Calculated properties

vapor-phase oxidative addition (OA) step NiCl2 + CH4 → NiH(CH3)Cl2; CCSD(T)//ωB97X-D3(BJ) (ωB97X-V for some structures) (remark: the same calculation in ωB97M-V missed its lab check on transition metals' reaction enthalpies; a large T1 diagnostic; a species has a lower, rearranged form); reaction enthalpy at 298 K 110.2 kJ/mol
gas-phase oxidative addition MoCp2 + N2H4 → Mo(NH2)2Cp2; PBE0-D3(BJ)//ωB97X-D3(BJ) (remark: the same calculation in ωB97M-V missed its lab check on transition metals' reaction enthalpies); reaction enthalpy at 298 K -153.1 kJ/mol
ligand-exchange pathway from ZrCl4 + GeH4 to ZrHCl3 + GeH3Cl in the gas phase; CCSD(T)//ωB97X-D3(BJ) (remark: not checked against measurements); reaction enthalpy at 298 K 138.7 kJ/mol
the gas-phase insertion GaF3 + GeH2 → Ga(GeH2F)F2; PW6B95-D3(BJ)//ωB97X-D3(BJ); reaction enthalpy at 298 K -190.2 kJ/mol
the gas-phase abstraction Ir(Me-amd)(CO)2 + O → Ir(CH3NC(CH2)NCH3)(CO)2 + OH, Me-amd: N,N'-dimethylacetamidinate; PBE0-D3(BJ)//ωB97X-D3(BJ) (remark: the same calculation in ωB97M-V missed its lab check on transition metals' reaction enthalpies); reaction enthalpy at 298 K -37.6 kJ/mol
gas-phase reaction SiBr2(OH)2 + H2O → SiBr(OH)3 + HBr; PW6B95-D3(BJ)//ωB97X-D3(BJ); reaction enthalpy at 298 K -26.1 kJ/mol
gas-phase reaction NbF2I3 + HI → NbFI4 + HF; PW6B95-D3(BJ)//ωB97X-D3(BJ) (remark: the same calculation in ωB97M-V missed its lab check on transition metals' reaction enthalpies); reaction enthalpy at 298 K 33.1 kJ/mol
gas-phase protolysis Sc(Me-amd)3 + HI → Sc(Me-amd)2I + HMe-amd, HMe-amd: N,N'-dimethylacetamidine, Me-amd: N,N'-dimethylacetamidinate; r2SCAN-D4//ωB97X-D3(BJ) (remark: the same calculation in ωB97M-V missed its lab check on transition metals' reaction enthalpies); reaction enthalpy at 298 K -44.4 kJ/mol
the gas-phase abstraction VCl4 + SiCl3 → VCl3 + SiCl4; CCSD(T)//ωB97X-D3(BJ) (remark: the same calculation in ωB97M-V missed its lab check on transition metals' reaction enthalpies); reaction enthalpy at 298 K -149.7 kJ/mol
the gas-phase ligand exchange MoH2(EtCp)2 + Al(CH3)3 → MoH(EtCp)2(CH3) + AlH(CH3)2; PBE0-D3(BJ)//ωB97X-D3(BJ) (remark: not checked against measurements); reaction enthalpy at 298 K 85.4 kJ/mol
the gas-phase ligand exchange InCl3 + Ga(CH3)3 → In(CH3)Cl2 + Ga(CH3)2Cl; PW6B95-D3(BJ)//ωB97X-D3(BJ) (remark: not checked against measurements); reaction enthalpy at 298 K -51.5 kJ/mol
the gas-phase ligand exchange SiF4 + SiH2Cl2 → SiHF3 + SiHCl2F; r2SCAN-D4//ωB97X-D3(BJ) (remark: not checked against measurements); reaction enthalpy at 298 K 0.4 kJ/mol
gas-phase reaction TaBr4F + HF → TaBr3F2 + HBr; ωB97M-V//ωB97X-D3(BJ) (remark: this method missed its lab check on transition metals' reaction enthalpies); reaction enthalpy at 298 K -47.4 kJ/mol; Gibbs energy of reaction at 100 °C and 1 bar -48.1 kJ/mol; Gibbs energy of reaction at 200 °C and 1 bar -48.6 kJ/mol; Gibbs energy of reaction at 300 °C and 1 bar -49.1 kJ/mol; Gibbs energy of reaction at 400 °C and 1 bar -49.6 kJ/mol
gas-phase reaction MoOCl3 + N2H4 → MoO(NH2NH)Cl2 + HCl; CCSD(T)//ωB97X-D3(BJ) (remark: the same calculation in ωB97M-V missed its lab check on transition metals' reaction enthalpies); reaction enthalpy at 298 K -34.3 kJ/mol
gas-phase ligand exchange SiCl(CH3)3 + SiCl(CH3)3 → SiCl2(CH3)2 + Si(CH3)4; PBE0-D3(BJ)//ωB97X-D3(BJ) (remark: not checked against measurements); reaction enthalpy at 298 K 14.3 kJ/mol
ligand-exchange pathway from RuHCl(CO)3 + SiH4 to RuH2(CO)3 + SiH3Cl in the gas phase; PBE0-D3(BJ)//ωB97X-D3(BJ) (remark: not checked against measurements); reaction enthalpy at 298 K 3.8 kJ/mol
the gas-phase oxidative addition IrCl3 + Si2H6 → Ir(SiH3)2Cl3; r2SCAN-D4//ωB97X-D3(BJ) (remark: the same calculation in ωB97M-V missed its lab check on transition metals' reaction enthalpies; a species has a lower, rearranged form; strong spin-orbit coupling is left out); reaction enthalpy at 298 K -157.3 kJ/mol
gas-phase reaction Ru(C2H5)Cp(CO)2 + Si(OH)(OSiH3)3 → Ru(OSi(OSiH3)3)Cp(CO)2 + C2H6, second reactant: a molecular model of a lone silanol; surface modeled: silica; r2SCAN-D4//ωB97X-D3(BJ) (remark: not checked against measurements); reaction enthalpy at 298 K -20.0 kJ/mol
gas-phase ligand exchange Ti(CH3)2Cp2 + AlH3 → TiH(CH3)2Cp + AlH2Cp; ωB97M-V//ωB97X-D3(BJ) (remark: not checked against measurements); reaction enthalpy at 298 K 84.2 kJ/mol; Gibbs energy of reaction at 100 °C and 1 bar 55.9 kJ/mol; Gibbs energy of reaction at 200 °C and 1 bar 48.6 kJ/mol; Gibbs energy of reaction at 300 °C and 1 bar 41.3 kJ/mol; Gibbs energy of reaction at 400 °C and 1 bar 34.0 kJ/mol
gas-phase ligand exchange Zr(N(CH3)2)4 + Zn(C2H5)2 → Zr(N(CH3)2)3(C2H5) + Zn(N(CH3)2)(C2H5); r2SCAN-D4//ωB97X-D3(BJ) (remark: not checked against measurements); reaction enthalpy at 298 K 69.5 kJ/mol
gas-phase ligand exchange MoO2(acac)2 + Al(CH3)3 → MoO2(acac)(CH3) + Al(acac)(CH3)2, acac: acetylacetonate; r2SCAN-D4//ωB97X-D3(BJ) (remark: not checked against measurements); reaction enthalpy at 298 K -125.5 kJ/mol
gas-phase reaction Hf(OH)I3 + H2O → Hf(OH)2I2 + HI; r2SCAN-D4//ωB97X-D3(BJ) (remark: the same calculation in ωB97M-V missed its lab check on transition metals' reaction enthalpies); reaction enthalpy at 298 K 1.6 kJ/mol
gas-phase reaction SiH2I2 + CH3SH → SiHI2SCH3 + H2; PBE0-D3(BJ)//ωB97X-D3(BJ); reaction enthalpy at 298 K -58.8 kJ/mol
the gas-phase oxidative addition Rh(C2H4)Cp + HF → RhH(C2H4)CpF; ωB97M-V//ωB97X-D3(BJ) (remark: this method missed its lab check on transition metals' reaction enthalpies); reaction enthalpy at 298 K -48.9 kJ/mol; Gibbs energy of reaction at 100 °C and 1 bar 4.1 kJ/mol; Gibbs energy of reaction at 200 °C and 1 bar 18.4 kJ/mol; Gibbs energy of reaction at 300 °C and 1 bar 32.8 kJ/mol; Gibbs energy of reaction at 400 °C and 1 bar 47.1 kJ/mol
the gas-phase oxidative addition RhCp + H2S → RhHCp(SH); CCSD(T)//ωB97X-D3(BJ) (remark: the same calculation in ωB97M-V missed its lab check on transition metals' reaction enthalpies); reaction enthalpy at 298 K -221.6 kJ/mol
gas-phase ligand exchange TiCpCl3 + SiH3N(CH3)2 → Ti(N(CH3)2)CpCl2 + SiH3Cl; r2SCAN-D4//ωB97X-D3(BJ) (remark: not checked against measurements); reaction enthalpy at 298 K 2.0 kJ/mol
the gas-phase oxidative addition RhH(PF3)3 + NH3 → RhH2(NH2)(PF3)3; ωB97M-V//ωB97X-D3(BJ) (remark: this method missed its lab check on transition metals' reaction enthalpies; a species has a lower, rearranged form; a species is a high-lying triplet, not what would really form); reaction enthalpy at 298 K 260.6 kJ/mol; Gibbs energy of reaction at 100 °C and 1 bar 298.8 kJ/mol; Gibbs energy of reaction at 200 °C and 1 bar 309.5 kJ/mol; Gibbs energy of reaction at 300 °C and 1 bar 319.9 kJ/mol; Gibbs energy of reaction at 400 °C and 1 bar 330.1 kJ/mol
the gas-phase protolysis Sn(CH3)3(NH2) + NH3 → Sn(CH3)2(NH2)2 + CH4; ωB97M-V//ωB97X-D3(BJ); reaction enthalpy at 298 K -25.2 kJ/mol; Gibbs energy of reaction at 100 °C and 1 bar -19.6 kJ/mol; Gibbs energy of reaction at 200 °C and 1 bar -18.2 kJ/mol; Gibbs energy of reaction at 300 °C and 1 bar -16.8 kJ/mol; Gibbs energy of reaction at 400 °C and 1 bar -15.4 kJ/mol
gas-phase silylation MoH2(EtCp)2 + SiH4 → MoH(EtCp)2(SiH3) + H2; PBE0-D3(BJ)//ωB97X-D3(BJ) (remark: not checked against measurements); reaction enthalpy at 298 K -36.3 kJ/mol
vapor-phase oxidative addition (OA) step Ir(CH2CHCH2)(CO)3 + H2O → IrH(CH2CHCH2)(OH)(CO)3; PW6B95-D3(BJ)//ωB97X-D3(BJ) (remark: the same calculation in ωB97M-V missed its lab check on transition metals' reaction enthalpies); reaction enthalpy at 298 K 76.8 kJ/mol
gas-phase abstraction Ir(acac)(cod) + CH3 → Ir(CH3C(O)CHC(CH2)O)(cod) + CH4, acac: acetylacetonate, cod: 1,5-cyclooctadiene; r2SCAN-D4//ωB97X-D3(BJ) (remark: the same calculation in ωB97M-V missed its lab check on transition metals' reaction enthalpies); reaction enthalpy at 298 K -50.3 kJ/mol
gas-phase reaction CH2CCHNH2 → CHCCHNH2 + H; r2SCAN+rVV10//PBE0-D3(BJ) (remark: not checked against measurements); reaction enthalpy at 298 K 341.5 kJ/mol